DFT results

amorphous SiO2 with 4.1 OH per nm², MoO2Cl2 adsorbed on a full inhibitor layer of hexamethyldisilazane (bound by SiMe3(NHSiMe3) + H* → SiC3H9* + SiC3H11N; 2.8 per nm²), less one molecule per cell,, 1.45 nm² cell by optB88-vdW//r2SCAN+rVV10 (remark: not checked against measurements; one patch of a glass that a learned potential made; the slab has a lower form) -> molecular adsorption energy (negative if bound) -0.67 eV